Q: What does HSE06-D3(BJ)//r²SCAN+rVV10 give for Si2Cl6 adsorbed on a full inhibitor layer of (dimethylamino)trimethylsilane (bound by SiMe3(NMe2) + H* → SiC3H9* + C2H7N; 0.7 per nm²) on model SiOCH: methylated a-SiO2, 2.8 Si-CH3 nm⁻², 1.4 OH nm⁻² (supercell area of 1.45 nm²) (remark: not checked against measurements; one patch of a glass that a learned potential made; the slab may have a lower form)?
A: The molecular adsorption energy, E(surface + molecule) − E(surface) − E(molecule) is -0.68 eV.